DFT results

With r2SCAN, we obtain for CuAu3Ag8 in #12 a calculated VBM–CBM gap of 0.0 eV. Calculations on ZnCd2Al2S6 in #1 (on the lattice of ZnCd2Al2Se6) with HISS yield a calculated VBM–CBM gap of 3.3 eV. With PET-OMAD-S (machine-learned potential), we obtain for Cu2Ga3 in #164 (+1.5% uniaxial strain along [0001]) a strain-induced change in total energy of 0.918 meV atom⁻¹ and a longitudinal stress in uniaxial tension (+) or compression (−) of 1.323 GPa. Calculations on TiMo3 in #123 with PET-OMAD-S (machine-learned potential) yield a volume per atom of 15 A^3/atom.